DFT results

The (10-10) surface of In3Se (space group R-3m) (3.4 Å film) was studied in PBEsol, where its surface energy per unit area equals 0.4 J m-2.